With r2SCAN+SOC, we obtain for Sr substituting for Ba (12-fold site) in BaGe3 (I4/mmm) (1 in 8) (remark: doubtful: it includes the strain energy of another functional's geometry) a substitutional energy of 0.23 eV.

Calculations on a neutral O vacancy in Ba2FeBiO6 (I4/mmm, no. 139) (30-atom cell) with DFT (r2SCAN) (remark: not the ground state; doubtful: the result may have an error that comes from the set-up or the analysis) yield an average outward displacement of the defect's nearest neighbors of 0.142 angstrom.

Calculations on a (110)-oriented Sc2In2GaN5 surface (C2/m, no. 12) (12.1 Å film) with hybrid DFT (HSE06) (remark: doubtful: it includes the strain energy of another functional's geometry) yield a surface energy γ of 2.08 J/m^2.

With hybrid DFT (HSE06), we obtain for a 2D sheet of cobaltic chloride (CoCl3) (P-31m, no. 162) (2 layers) a calculated band gap of 3.46 eV.

Calculations on nickel gallium oxide (NiGa2O4) (Imma, no. 74) with r2SCAN+rVV10 (remark: not the ground state) yield a largest single-site spin moment (m_max) of 1.667 μ_B.

With hybrid DFT (HSE06), we obtain for a neutral N vacancy (site 3 of 3) in In4N3P (P3m1, no. 156) (32-atom cell) a near-Fermi-level density of states (DOS, window half-width ≈ 0.4 eV) of 0.123 states/eV per atom.

Calculations on Mg2TiPd9 (P4/mmm, no. 123) with TM yield a near-Fermi-level density of states (DOS, window half-width ≈ 0.4 eV) of 0.842 states/eV per atom.

Calculations on Ir at the Co position in V6RuCo (Pm-3, no. 200) (1 in 4) with DFT-PBEsol yield a substitutional energy of -1.21 eV.